DD-PBE0 on HSE06 geometries predicts that the point defect Zn(In) in InGaZnO₄ (space group P2/m) (Ga and Zn ordered in rows, charge +1, spin 1, on the In site with 6 O at a mean 2.19 Å, about Cs symmetry, nucleus: Zn with 6 O at 2.05 to 2.24 Å, part of the defect, 2.09 Å from the atom with the most spin) (remark: the isotropic part lacks core polarization) has an isotropic ⁶⁷Zn hyperfine coupling a of -49.0 MHz and an axial ⁶⁷Zn hyperfine coupling b (A∥ = a + 2b) of -3.53 MHz.
r²SCAN+rVV10 predicts that Ir_2 cluster adsorbed on Ta(110) (before reaction with the surface) (remark: this method missed its lab check) has an energy of the heaped or upright form less the flat-lying form of 5.19 eV.